1. cubic Cl6 Cs2 In1 Y1 in Fm-3m: HSE06 computed direct gap Eg^dir 3.96 eV